DFT results

Calculations on TlHfS2Cl(100) surface [P2_1/m] (16.0 Å thick film) with PBEsol yield an E_surf of 0.17 J m⁻². Calculations on YCuSTe(010) surface [P2_1/c] (11.0 Å thick film) with PBEsol yield an E_surf of 0.87 J m⁻². Calculations on CsSnSb(110) surface [C2/m] (8.4 Å thick film) with r2SCAN+SOC (remark: doubtful: it includes the strain energy of another functional's geometry) yield an E_surf of 0.26 J m⁻². Calculations on the (001) surface of RbAuSeS2 [C2/c] (13.7 Å film) with r2SCAN+D4 yield an E_surf of 0.18 J m⁻². Calculations on the (11-20) surface of Cd2ZnSe3 [P3m1] (10.5 Å film) with r2SCAN yield an E_surf of 0.34 J m⁻². Calculations on Cd4FeOSe4(100) surface [I-4] (13.6 Å thick film) with r2SCAN+rVV10 (remark: doubtful: it includes the strain energy of another functional's geometry) yield an E_surf of 0.78 J m⁻². With PET-OMAD-S (machine-learned potential), we obtain for Mg3S2Se(010) surface [Immm] (10.6 Å thick film) an E_surf of 0.41 J m⁻². Calculations on Ti3SnC(100) surface [P4/mbm] (8.9 Å thick film) with r2SCAN yield an E_surf of 2.07 J m⁻². Calculations on TaNb4Si3(100) surface [I4/mcm] (10.0 Å thick film) with HSEsol (remark: doubtful: it includes the strain energy of another functional's geometry) yield an E_surf of 2.99 J m⁻². Calculations on the (100) surface of orthorhombic YFeO3 [Pnma] (8.3 Å film) with HSE06 (remark: doubtful: it includes the strain energy of another functional's geometry) yield an E_surf of 0.73 J m⁻². With MACE-MPA-0 (machine-learned potential), we obtain for the (001) surface of NaFeGe2O6 [C2/c] (7.9 Å film) (remark: not the ground state) an E_surf of 0.95 J m⁻². Calculations on ZnTe(11-20) surface [P6_422] (11.4 Å thick film) with HSE06 yield an E_surf of 0.34 J m⁻². As measured, ZnTe (F-43m) has a surface energy of 0.56 J/m² ((110) face, fracture energy, fracture experiments). With HSE06, we obtain for TiNbMo2N4(11-20) surface [P-6m2] (5.7 Å thick film) (remark: doubtful: it includes the strain energy of another functional's geometry) an E_surf of 2.53 J m⁻². Calculations on the (110) surface of Y4HfN5 [I4/m] (5.3 Å film) with HSE06 (remark: doubtful: it includes the strain energy of another functional's geometry) yield an E_surf of 1.84 J m⁻². With PET-OMat-S (machine-learned potential), we obtain for TaPtZn2(110) surface [P4mm] (8.0 Å thick film) an E_surf of 1.62 J m⁻². Calculations on TaWMo2(010) surface [Imm2] (4.5 Å thick film) with HSE06 (remark: doubtful: it includes the strain energy of another functional's geometry) yield an E_surf of 3.27 J m⁻². With PBEsol, we obtain for Hf8C2N3(110) surface [C2/m] (11.0 Å thick film) an E_surf of 2.42 J m⁻². With WC, we obtain for Au4Cu3(100) surface [I4/mmm] (7.3 Å thick film) (remark: doubtful: it includes the strain energy of another functional's geometry) an E_surf of 1.64 J m⁻². With PET-MAD-S 1.6+D3(BJ) (machine-learned potential), we obtain for HgZn2S2Se(11-20) surface [P3m1] (9.9 Å thick film) an E_surf of 0.48 J m⁻². With LDA, we obtain for the (010) surface of SrS3 [Aea2] (16.1 Å film) (remark: doubtful: it includes the strain energy of another functional's geometry) an E_surf of 0.39 J m⁻². With PBEsol, we obtain for IrNiSn4(101) surface [P4/mmm] (14.5 Å thick film) an E_surf of 0.79 J m⁻². Calculations on RbNaSe(100) surface [P4/nmm] (9.6 Å thick film) with r2SCAN yield an E_surf of 0.37 J m⁻². Calculations on RbO3(010) surface [P2_1/c] (14.1 Å thick film) with PBEsol yield an E_surf of 0.12 J m⁻². With HSE06, we obtain for the (11-20) surface of YNi4ZnSn2 [R-3m] (6.3 Å film) (remark: doubtful: it includes the strain energy of another functional's geometry) an E_surf of 1.37 J m⁻². Calculations on ZrIn3(100) surface [I4/mmm] (6.3 Å thick film) with r2SCAN yield an E_surf of 1.22 J m⁻². Calculations on Pt4Pd4Bi(100) surface [I4/mmm] (12.7 Å thick film) with r2SCAN yield an E_surf of 1.73 J m⁻². Calculations on Nb3IrPt2(110) surface [P4/mmm] (4.0 Å thick film) with r2SCAN yield an E_surf of 2.56 J m⁻². With PBEsol, we obtain for the (100) surface of RbAgO2 [C2/c] (6.5 Å film) an E_surf of 0.27 J m⁻². With r2SCAN, we obtain for the (100) surface of Ca2Ni [Cmcm] (8.3 Å film) an E_surf of 0.71 J m⁻². With PBEsol, we obtain for NaO2Cl(100) surface [C2/c] (8.7 Å thick film) an E_surf of 0.19 J m⁻². With PBEsol, we obtain for MnNi5(100) surface [Cmmm] (5.2 Å thick film) an E_surf of 2.71 J m⁻². With EAM (force field), we obtain for Co3Pd(111) surface [Pm-3m] (4.1 Å thick film) an E_surf of 1.79 J m⁻².